DFT results

## LaCoC (space group P42/mmc), Gd substituting for La, 1 in 8
PBEsol results
DOS near E_F (about ±0.4 eV): 0.709 states/eV per atom
spin polarization near the Fermi level: 0.06 %
net μ_spin per cell: 7.064 μ_B
largest local magnetic moment (spin contribution): 6.913 μ_B